Calculated properties

crystal & system & functional & remark & result \\
\hline
pristine Mo(110) & band of the antisymmetric N-H stretch of NH2 bonded to two Mo (one mode per cell) at the reacting site after the step NH3 → NH2* + H* (NH3 dissociates at a bond to H), in-plane cell area of 1.1 nm² & PBEsol & the product may have lower forms & average length of the bonds undergoing the stretching vibration 1.027 Å \\
clean 2×1-reconstructed Si(001) surface & band of the symmetric Si-H stretch of SiH2 bonded to Si (one mode per cell) at the reacting site after the step Si2H6(g) → Si2H5* + H* (at the two atoms of one dimer (bare Si and bare Si)), in-plane cell area of 2.4 nm² & r²SCAN+rVV10 & the product may have lower forms & average length of the bonds undergoing the stretching vibration 1.484 Å; Cartesian spring constant between the bonded atoms along the internuclear axis 16.7 eV/Å² \\
clean Si0.5Ge0.5(001)-2×1 & band of the Ge-H stretch of GeH3 bonded to Si (one mode per cell) at the reacting site after the step GeH4(g) → GeH3* + H* (at the two atoms of one dimer (bare Si and bare Si)), 2.5 nm² cell & PBEsol & the product may have lower forms & average length of the bonds undergoing the stretching vibration 1.537 Å \\
amorphous SiO$_2$ surface with 4.1 OH groups per nm² & band of the antisymmetric Si-O stretch of O bonded to two Si (one mode per cell) at the reacting site after the step O-H* + SiCl4 → O-SiCl3* + HCl, in-plane cell area of 1.5 nm² & rev-vdW-DF2 & one small patch, and a learned potential made the glass; the product may have lower forms & average length of the bonds undergoing the stretching vibration 1.619 Å \\
hydroxylated α-Al$_2$O$_3$(0001) with a bridging OH density of 15.3 nm⁻² & band of the C-C stretch of CH bonded to two C (the higher in wavenumber of 2 such; one mode per cell) at the reacting site after the step O-H* + Hf(MeCp)2Me(OMe) → O-Hf(MeCp)2(OMe)* + CH4, in-plane cell area of 1.4 nm² & rev-vdW-DF2 & the product may have lower forms & average length of the bonds undergoing the stretching vibration 1.389 Å \\
hydroxylated bixbyite In$_2$O$_3$(111) surface with 3.4 bridging OH/nm² & band of the O-H stretch of weakly hydrogen-bonded OH bonded to three In (the lower in wavenumber of 2 such; one mode per cell) at the reacting site after the step O-H* + HfCl4 → O-HfCl3* + HCl, in-plane cell area of 1.8 nm² & PBEsol & the product may have lower forms & average length of the bonds undergoing the stretching vibration 0.994 Å \\
(0001) surface of β-Si$_3$N$_4$ bearing 6.0 NH$_2$ and 6.0 NH per square nanometer & band of the symmetric N-H stretch of NH2 bonded to Si (one mode per cell) at the reacting site before the step N-MoF5* + N2H4 → N-MoF4(NHNH2)* + HF (earlier: MoF6 binds at N-H and loses F as HF; one surface proton had also moved), in-plane cell area of 1.5 nm² & r²SCAN+rVV10 & - & average length of the bonds undergoing the stretching vibration 1.012 Å; Cartesian spring constant between the bonded atoms along the internuclear axis 41.8 eV/Å² \\
2×1-reconstructed (100) face of germanium with each row consisting of identically oriented OH–Ge–Ge–H dimers & band of the Ge-H stretch of GeH bonded to three Ge (3 modes per cell) at the reacting site after the step O-H* + HfCl4 → O-HfCl3* + HCl, in-plane cell area of 1.3 nm² & PBEsol & the product may have lower forms & average length of the bonds undergoing the stretching vibration 1.543 Å \\
H-covered In0.5Ga0.5P(001)-2×2 & band of the P-H stretch of PH bonded to Ga, In and P (one mode per cell) at the reacting site before the step PH3(g) + H* → PH2* + H2(g) (at a surface P atom; with one H on each dimer), 1.3 nm² cell & r²SCAN+rVV10 & - & average length of the bonds undergoing the stretching vibration 1.414 Å; Cartesian spring constant between the bonded atoms along the internuclear axis 20.3 eV/Å² \\
($\bar{1}$11) facet of monoclinic ZrO$_2$ hydroxylated to 4.5 bridging OH sites per nm² & band of the O-H stretch of OH bonded to two Zr (the lower in wavenumber of 2 such; one mode per cell) at the reacting site after the step O-H* + HfCl4 → O-HfCl3* + HCl, in-plane cell area of 1.3 nm² & r²SCAN+rVV10 & the product may have lower forms & average length of the bonds undergoing the stretching vibration 0.968 Å; Cartesian spring constant between the bonded atoms along the internuclear axis 47.2 eV/Å² \\
hydroxylated m-HfO$_2$($\bar{1}$11) with 2.3 terminal and 2.3 bridging OH groups per nm² & band of the Hf-O stretch of OH bonded to Hf (mixed with the motion of the slab's own bonds; torsion of OH bonded to Hf; one mode per cell) at the reacting site before the step O-H* + HfCl4 → O-HfCl3* + HCl, in-plane cell area of 1.3 nm² & PBEsol & - & average length of the bonds undergoing the stretching vibration 2.049 Å \\